{"compound": "interstitial O in the near-interface region of the Al₂SiO₅/GaN(0001) system", "system": "interface 2: N-polar GaN (0001̄) vs. amorphous Al₂SiO₅, site 1.3 Å inside the Al₂SiO₅, bonded to 2 Al + 1 Si when charged +2, to 3 Al when charged -2", "method": "DFT-HSE06", "remark": "one site in one model; a metastable level; includes a wider rearrangement of the stack; its depth differs with its charge; this method missed its lab check", "(-1/-2) charge transition level above the VBM of GaN [eV]": 0.69, "EC − Et (-1/-2, GaN) [eV]": 2.52, "Fermi level above the amorphous Al₂SiO₅ VBM at which charge states -1 and -2 have equal formation energy [eV]": 1.62, "thermodynamic transition level (-1/-2), energy below the conduction band minimum of amorphous Al₂SiO₅ [eV]": 4.10}
{"compound": "interstitial O in the near-interface region of the Al₂O₃/GaN(0001) system", "system": "0.2 Å into the amorphous Al2O3 from interface 2, the N face, (000-1), of GaN against Al2O3, bonded to 3 Al at charge 0, bonded to 4 Al at charge -2", "method": "DFT-HSE06", "remark": "one site in one model; the defect moves or rebonds away from this site; its depth differs with its charge; this method missed its lab check", "(0/-2) charge transition level above the VBM of GaN [eV]": 2.03, "EC − Et (0/-2, GaN) [eV]": 1.18, "Fermi level above the amorphous Al₂O₃ VBM at which charge states 0 and -2 have equal formation energy [eV]": 3.28, "thermodynamic transition level (0/-2), energy below the conduction band minimum of amorphous Al₂O₃ [eV]": 2.16}
{"compound": "N vacancy with 2 H atoms added near the interface between Si₃N₄ and the polar faces of GaN", "system": "Ga-face GaN(0001)/Si₃N₄, interface no. 1, 1.4 Å on the GaN side", "method": "DFT-r2SCAN", "remark": "one site in one model; the passivant doesn't stay bonded at the defect; its depth differs with its charge; the same calculation in HSE06 missed its lab check", "(+3/+1) charge transition level above the VBM of GaN [eV]": 1.35}
{"compound": "H interstitial near where pseudomorphic Al₀.₅Ga₀.₅N meets the (0001) face of GaN", "system": "6.3 Å from interface 1 toward the Al₀.₅Ga₀.₅N interior, Ga-face ((0001)) GaN abutting Al₀.₅Ga₀.₅N, relaxed to 1 Ga + 1 N bonds at charge +1 and to 1 Al + 2 Ga bonds at charge -1", "method": "HISS", "remark": "one site in one model; a metastable level in HSE06; the H stays a proton, with its electrons on the stack's own atoms; its depth differs with its charge; the same calculation in HSE06 missed its lab check", "(0/-1) charge transition level above the VBM of GaN [eV]": 2.49}
{"compound": "substitutional S on the site of a threefold N with three Ga neighbours, near an interface of SiO₂ on polar GaN", "system": "N-face GaN(0001̄)/SiO₂, interface no. 2, 1.1 Å on the GaN side", "method": "DFT-r2SCAN", "remark": "one site in one model; the defect moves or rebonds away from this site; the same calculation in HSE06 missed its lab check", "(+2/0) charge transition level above the VBM of GaN [eV]": 0.39}
{"compound": "a Ga vacancy near the interface of pseudomorphic Al0.25Ga0.75N on GaN(0001)", "system": "1.0 Å into the GaN from interface 1, the Ga face, (0001), of GaN against Al0.25Ga0.75N, at a site bonded to 4 N", "method": "DFT-HSE06", "remark": "one site in one model; the defect moves or rebonds away from this site; this method missed its lab check", "(+3/0) charge transition level above the VBM of GaN [eV]": 0.83, "EC − Et (+3/0, GaN) [eV]": 2.38, "(+3/0) charge transition level above the VBM of Al₀.₂₅Ga₀.₇₅N [eV]": 1.06, "EC − Et (+3/0, Al₀.₂₅Ga₀.₇₅N) [eV]": 2.66}
{"compound": "an N vacancy near the interface of HfO2 on GaN(0001)", "system": "1.5 Å into the GaN from interface 1, the Ga face, (0001), of GaN against HfO2, at a site bonded to 4 Ga", "method": "DFT-HSE06", "remark": "one site in one model; the defect moves or rebonds away from this site; includes a wider rearrangement of the stack; not converged with the cell's size; this method missed its lab check", "(+3/+1) charge transition level above the VBM of GaN [eV]": 1.68, "EC − Et (+3/+1, GaN) [eV]": 1.53, "Fermi level above the amorphous HfO₂ VBM at which charge states +3 and +1 have equal formation energy [eV]": 2.74, "thermodynamic transition level (+3/+1), energy below the conduction band minimum of amorphous HfO₂ [eV]": 2.81}